DFT results

[DFT-r2SCAN] Zn4Pd4La3 (114) (space group Immm): surface energy γ = 1.0 J/m²
[DFT-r2SCAN] zirconium orthogermanate (ZrGeO4) (space group I41/a), (114) surface: surface energy γ = 1.3 J/m²
[DFT-r2SCAN] MnSn7O16 (space group Immm), (010) surface: surface energy γ = 1.2 J/m²
[DFT-r2SCAN] InCdPSe (01-18) (space group R3m): surface energy γ = 0.5 J/m²
[DFT-r2SCAN] Ni14FeTi (100) (space group P4/mmm): surface energy γ = 2.5 J/m²
[DFT-r2SCAN] CsAg (space group Pm-3m), (211) surface (remark: perhaps lowered by a distortion): surface energy γ = 0.1 J/m²
[DFT-r2SCAN] Zn3(AsO4)2 (space group P21/c), (011) surface: surface energy γ = 0.5 J/m²
[r2SCAN+rVV10] InBiO4 (120) (space group P2/c): surface energy γ = 1.3 J/m²
[DFT-r2SCAN] Ni4Hf3As4 (111) (space group Pm), spin polarisation off: surface energy γ = 1.5 J/m²
[DFT-r2SCAN] Be2IrCo (100) (space group Fm-3m): surface energy γ = 2.5 J/m²
[DFT-r2SCAN] ZnPd3 (211) (space group Pm-3m): surface energy γ = 1.5 J/m²
[DFT-PBEsol] AlTlSc4 (10-12) (space group P-6m2): surface energy γ = 1.4 J/m²
[DFT-r2SCAN] Ir7Ni (211) (space group Fm-3m): surface energy γ = 2.9 J/m²
[r2SCAN+rVV10] moganite (silicon(IV) oxide), (40-3) surface: surface energy γ = 2.1 J/m² [experimental value: SiO2 (phase not stated): mean surface energy 0.287 J/m²]
[DFT-r2SCAN] L12 Ir3Sc (110) (space group Pm-3m): surface energy γ = 2.5 J/m²
[DFT-r2SCAN] LaRhO3 (space group Pnma), (121) surface: surface energy γ = 1.5 J/m²
[DFT-r2SCAN] In7Ba6O16 (110) (space group I-43d): surface energy γ = 0.7 J/m²
[DFT-r2SCAN] manganese mononitride (MnN) (space group F-43m), (111) surface: surface energy γ = 1.2 J/m²
[r2SCAN+rVV10] Sn15TiTe16 (02-21) (space group Im-3m): surface energy γ = 0.3 J/m²
[r2SCAN+rVV10] kalsilite AlKSiO4 (0001) (space group P31c) (remark: may be polar): surface energy γ = 1.6 J/m²
[DFT-r2SCAN] Sn4Ag4Ba3 (100) (space group Immm): surface energy γ = 0.6 J/m²
[DFT-r2SCAN] Chevrel phase Mo6CdSe8 (11-20): surface energy γ = 0.4 J/m²
[r2SCAN+rVV10] ordered Mg0.25Hg0.25Zn0.5S (001) (space group I-42m): surface energy γ = 0.8 J/m²
[DFT-r2SCAN] Ca2RuSi2 (space group C2/m), (20-1) surface: surface energy γ = 0.6 J/m²